{"compound": "PtLa6Se5", "space_group": "C2/m, no. 12", "system": "Zr dopant on a La site (ZrLa) (site 1 of 2), substitution level 1/18", "method": "r2SCAN+SOC", "remark": "doubtful: it includes the strain energy of another functional's geometry", "energy of substitution [eV]": 2.05}
{"compound": "Al3CuAg(110)", "space_group": "I4mm, no. 107", "system": "4.0-Å-thick slab", "method": "mBEEF", "remark": "doubtful", "density of states N(E) averaged over approximately E_F ± 0.2 eV [states/eV per atom]": 0.436}
{"compound": "B2PSb(11-20)", "space_group": "R3m, no. 160", "system": "5.2-Å-thick slab", "method": "r²SCAN", "E_surf [J/m^2]": 1.27}
{"compound": "Bi2HgSn2(100)", "space_group": "P-1, no. 2", "system": "8.8-Å-thick slab", "method": "GGA-PBEsol", "calculated electronic band gap [eV]": 0.00}
{"compound": "CrV3", "space_group": "P4/mmm, no. 123", "system": "Mn dopant on a Cr site (Mn_Cr), substitution level 1/8", "method": "GGA-PBEsol", "density of states N(E) averaged over approximately E_F ± 0.4 eV [states/eV per atom]": 1.306}
{"compound": "Zn6TiZr5", "space_group": "Cmmm, no. 65", "system": "neutral Ti-on-Zn antisite (TiZn) (next to 1 Ti, 6 Zn and 7 Zr), 36 atoms per supercell, pure elements as reference", "method": "r2SCAN+rVV10", "E_form [eV]": 1.30}
{"compound": "BiIrSc", "space_group": "F-43m, no. 216", "method": "PET-OMAD-S (machine-learned potential)", "Voigt–Reuss–Hill shear modulus [GPa]": 31.52, "aggregate Young's modulus Y (VRH) [GPa]": 86.60, "single-crystal elastic constant C11 [GPa]": 166.7, "single-crystal elastic constant C12 [GPa]": 88.31, "single-crystal elastic constant C44 [GPa]": 27.23, "Voigt-Reuss-Hill Poisson ratio ν_VRH": 0.374}
{"compound": "Bi8Ni3Y4", "space_group": "P-4m2, no. 115", "system": "neutral Ni monovacancy (VNi) (site 3 of 3), 30 atoms per supercell, pure elements as reference", "method": "r2SCAN+rVV10", "E_form [eV]": 0.44}
{"compound": "PoSe", "space_group": "P4/mmm, no. 123", "method": "r²SCAN", "density [g cm⁻³]": 7.813, "mean distance to the closest neighbouring atom [Å]": 2.939, "average distance from Po to its 6 nearest neighbors [Å]": 3.140, "average distance from Se to its 6 nearest neighbors [Å]": 3.140}
{"compound": "Ge2N2O", "space_group": "Cm, no. 8", "system": "Cd dopant on a Ge site (CdGe), substitution level 1/12", "method": "HISS", "calculated occupied-unoccupied gap [eV]": 2.428, "cell spin magnetic moment [μ_B]": 2, "largest atomic spin magnetic moment [μ_B]": 0.721}
{"compound": "Hg3STe2(100)", "space_group": "Imm2, no. 44", "system": "8.9-Å-thick slab", "method": "vdW-DF-cx", "ionization potential [eV]": 5.22}
{"compound": "GaAl3As2Sb2", "space_group": "P3m1", "method": "LAK", "hole conductivity effective mass (directional harmonic mean) [m_0]": 0.222}
{"compound": "In3PAs2", "space_group": "P-3m1", "system": "neutral As interstitial, 24-atom cell", "method": "HSE", "remark": "doubtful: a label or description may not fit the structure that was computed", "density of states N(E) averaged over approximately E_F ± 0.4 eV [states/eV per atom]": 0.282}
{"compound": "ULiN2(001)", "space_group": "I4_1/amd, no. 141", "system": "16.5-Å-thick slab", "method": "PBEsol+SOC", "remark": "doubtful", "density of states N(E) averaged over approximately E_F ± 0.2 eV [states/eV per atom]": 1.214, "largest atomic spin magnetic moment [μ_B]": 0.662, "magnitude of the largest atomic orbital magnetic moment [μ_B]": 0.703}
{"compound": "BiAg5Te6", "space_group": "C2/m, no. 12", "system": "neutral Bi-on-Te antisite (BiTe) (site 2 of 2), 36 atoms per supercell, pure elements as reference", "method": "GGA-PBEsol", "remark": "doubtful", "E_form [eV]": 0.39}
{"compound": "AgRb2Cl7(100)", "space_group": "C2/m, no. 12", "system": "10.0-Å-thick slab", "method": "GGA-PBEsol", "E_vac − E_CBM [eV]": 5.25}